Computed values

bond-breaking step that turns adsorbed SiH₃I into adsorbed SiH₃ plus iodine adatom on Ni/Si-terminated NiSi(111)
functional: harmonic transition-state theory on rev-vdW-DF2
remark: this method missed its lab check on barriers; the saddle is mainly another motion than the bond's breaking
log10(kf/s⁻¹) at 200 °C: 9.8
log10(kf/s⁻¹) at 300 °C: 10.1
log10(kf/s⁻¹) at 400 °C: 10.4
log10 of the reverse rate constant in s⁻¹ at 300 °C, per site at unit coverages: -1.7
log10 of the reactive uptake coefficient per gas-surface collision at T = 300 °C: -1.1

cubic yttrium(III) oxide (No. 206), nearest-neighbor Oᵢ–Si_{Y} pair, net charge +1, at the Y lattice position having 6 O atoms 2.25 to 2.33 Å away
functional: DFT (r2SCAN)
remark: such values missed their lab check
O 1s binding energy shift relative to defect-free bulk in the initial-state approximation (single atom 3.1 Å from the defect centre): -0.20 eV
O 1s binding energy shift relative to defect-free bulk in the initial-state approximation (single atom 3.7 Å from the defect centre): 0.28 eV
O 1s binding energy shift relative to defect-free bulk in the initial-state approximation (single atom 3.8 Å from the defect centre): 0.20 eV
O 1s binding energy shift relative to defect-free bulk in the initial-state approximation (single atom 4.0 Å from the defect centre): 0.22 eV

gaseous ZrCp2Me, name: bis(cyclopentadienyl)(methyl)zirconium
functional: ωB97X-D3(BJ)
ZPVE: 5.552 eV

defect of charge +2 consisting of holes self-trapped as a peroxide in an amorphous oxide of indium, gallium and zinc in the atomic ratio 5:1:3, Fermi level at the conduction band minimum, against the perfect film
functional: HISS
remark: a learned potential made the glass; not checked against measurements, and a related check on crystals missed
standard deviation over sites at the top of the valence band of the formation energy (charge +2): 0.25 eV

amorphous WO3 with 4.1 OH per nm² (a model of tungsten's native oxide), acetic acid adsorbed, 1.46 nm² cell, gas at 10 Pa
functional: transition-state theory on HSE06-D3(BJ)//r2SCAN+rVV10
remark: not checked against measurements; one patch of a glass that a learned potential made
log10 of the equilibrium fractional coverage by the intact molecule at 250 °C, ignoring reactions: -4.7

gas-phase silylation Pt(CH3)2(cod) + SiH4 → Pt(SiH3)(CH3)(cod) + CH4, cod: 1,5-cyclooctadiene
functional: PBE0-D3(BJ)//ωB97X-D3(BJ)
remark: not checked against measurements
singlet TS enthalpy at 298 K with respect to the isolated reactants (step 2 of 2): 62.1 kJ mol⁻¹

H-terminated Si(110) except at the reaction site, reaction BH3(g) → BH2* + H* (dissociative adsorption) at two top atoms that surface each other across a trough (bare Si and bare Si), 1.25 nm² simulation cell
functional: r2SCAN+rVV10
zero-point correction to ΔE_rxn, from the separated reactants to the product: 0.05 eV

alpha-aluminium oxide (No. 167), P_{O}, overall spin moment 1 μB when the defect charge is +2, 0 μB when it is +1, metastable arrangement when it is +1
functional: HISS
remark: one charge is never the lowest (negative U); from an extrapolated curve; such barriers missed their lab check, and real ones can be far lower
classical hole capture barrier at charge +1 from the configuration coordinate diagram: 0.84 eV

amorphous InGaZnO4 (cooled at 3 K/ps), Ga atom (bonded to 4 O at 1.79 to 1.89 Å), defect-free, quenched sample 4
functional: DFT (r2SCAN)
remark: such values missed their lab check; a learned potential made the glass
⁷¹Ga quadrupole coupling constant (C_Q): -14.8 MHz
EFG asymmetry parameter η: 0.39

wurtzite AlN with Zn on 12.5% of the cation sites and Si on 12.5% of the cation sites, stress-free, one quasi-random Al36Zn6Si6N48 cell
functional: hybrid DFT (HSE06)
remark: not checked against measurements
unit-cell parameter a: 3.103 angstrom
c: 4.991 angstrom

4-atom Ti cluster on the Al(111) surface, adsorption only, no surface reaction
functional: r2SCAN+rVV10
remark: this method missed its lab check
energy of the heaped or upright form less the flat-lying form: 0.99 eV

beta-trisilicon tetranitride (No. 176), nearest-neighbor Si_{N}–C_{N} pair, defect charge 0, at the N position coordinated by 3 silicon atoms at 1.73 Å
functional: DFT (r2SCAN)
remark: such values missed their lab check; the frozen core may make Si's shifts 10 to 20% too large
Si 2p binding energy shift relative to defect-free bulk in the initial-state approximation (single atom 1.0 Å from the defect centre): -3.08 eV
Si 2p binding-energy shift from the defect-free crystal in the initial-state approximation (average of 3 atoms 2.2 Å from the defect center): -0.20 eV
Si 2p binding-energy shift from the defect-free crystal in the initial-state approximation (average of 3 atoms 2.6 Å from the defect center): -0.75 eV
Si 2p binding-energy shift from the defect-free crystal in the initial-state approximation (average of 3 atoms 4.8 Å from the defect center): 0.23 eV